DFT results

Q: What does SCAN give for Co4LiGaGe2 (P4/mmm)?
A: The density of states within about 0.2 eV of the Fermi level is 0.562 states/eV per atom.